crystalline ScWC2 on amorphous ZrO2 with 2 O/nm² between them / DFT (r2SCAN) (remark: a learned potential made the glass) / vacuum work function of the electrode cleaved from the insulator 4.728 eV / unrelaxed work of separation 3.847 J/m²
Sm (0001)/TaC (100) / r2SCAN+rVV10 / work per unit area to separate the interface into two free surfaces 2.85 J/m² / shortest interatomic distance across the interface 2.51 Å / contact potential difference Φ(Sm) − Φ(TaC) -0.25 eV
CuInSe2 (101)/AgInS2 (101) heterojunction / r2SCAN+rVV10 with HSE06 band edges (remark: not checked against measurements) / VBO (CuInSe2 − AgInS2) 0.62 eV / CBO (CuInSe2 − AgInS2) -0.09 eV
NbRh3 on a ZnO (0001) substrate / DFT (r2SCAN) / interface energy per unit area 1.37 J/m²
MgAu (110)/HfSiS (001) / r2SCAN+rVV10 / work per unit area to separate the interface into two free surfaces 0.70 J/m² / shortest interatomic distance across the interface 2.53 Å / contact potential difference Φ(MgAu) − Φ(HfSiS) -0.53 eV
bilayer TaFeTe3 / r2SCAN+rVV10 / out-of-plane interlayer stiffness 51.4 GPa/nm / interfacial shear stiffness 20.9 GPa/nm / z_min(upper-layer nuclei) − z_max(lower-layer nuclei) 2.653 Å
ScGe (111)/CrSi2 (10-10) / r2SCAN+rVV10 / shortest interatomic distance across the interface 2.38 Å
As substituting for Si at the MoSi2(110)/Si(111) interface, 0.49×10¹⁴ atoms/cm² / DFT (r2SCAN) (remark: an idealized interface; this method failed its lab check) / electron barrier change due to interface doping, Φ_Bn(doped) − Φ_Bn(clean) -0.06 eV
ZrN (100)/Pd5B2 (11-1) / r2SCAN+rVV10 / work per unit area to separate the interface into two free surfaces 2.50 J/m² / shortest interatomic distance across the interface 2.15 Å / contact potential difference Φ(ZrN) − Φ(Pd5B2) -2.73 eV
CoSi (110)/Lu2WO6 (001) / r2SCAN+rVV10 (remark: this method failed a lab check: work of separation) / work per unit area to separate the interface into two free surfaces 1.65 J/m²
InP–a-Hf0.6Ta0.4O2.2 interface / r2SCAN with hybrid band edges (remark: a learned potential made the glass; this method failed its lab check) / CBO (Hf0.6Ta0.4O2.2 − InP) 2.285 eV / VBO (InP − Hf0.6Ta0.4O2.2) 2.296 eV
Sn(100) on YB6(111) (calcium hexaboride structure) / r2SCAN+rVV10 / reversible work per unit area to separate the interface into two free surfaces 0.95 J/m² / work of adhesion W_ad (at most 2γ_metal) 0.95 J/m² / angle of contact 53 ° / metal–substrate distance 2.26 Å